Formula; Case; Theory; Remark; Result
single O-for-Co substitution 4.3 Å under the mixed Co–Si termination of CoSi(100); O moves off-site on relaxation; r2SCAN+rVV10 on rescaled rev-vdW-DF2 geometries; "the same calculation in rev-vdW-DF2 missed its lab check on pure metals; the slab may have a lower magnetic state; the clean slab may be magnetic"; energy of substituting oxygen from gaseous H2O less H2 for cobalt, with the removed atom going to ferromagnetic solid cobalt 3.00 eV
fully strained (unrelaxed in-plane) epitaxial Ir layer on Ag(100); -; RPBE; the same calculation in r2SCAN+rVV10 missed its lab check on wetting; "energy change per atom on transferring metal from its unstrained bulk to monolayer 1 (negative when it wets) 2.08 eV; film growth energy per atom for monolayer 2, referenced to the relaxed bulk metal -0.31 eV; film growth energy per atom for monolayer 3, referenced to the relaxed bulk metal 0.34 eV; Δγ = (EML/sub − E_sub − N E_bulk)/A 3.76 J/m^2; monolayer binding energy per adatom, relative to atoms in vacuum, for the first ML (> 0 if bound) 4.45 eV; E_buried − E_overlayer per film atom, for the first monolayer under the top substrate layer -0.72 eV"